* CdAg2SiS3Se (Cm): DFT (PBEsol) directional harmonic mean hole mass ⟨1/mh*⟩⁻¹ 1.010 m₀, Voigt–Reuss–Hill shear modulus 17.49 GPa, aggregate Young's modulus Y (VRH) 48.07 GPa, VRH Poisson's ratio 0.374, longitudinal wave velocity of the polycrystalline aggregate 4.192 km s⁻¹
* CsAuZnTe2 (Cmme): mTASK directional harmonic mean hole mass ⟨1/mh*⟩⁻¹ 0.620 m₀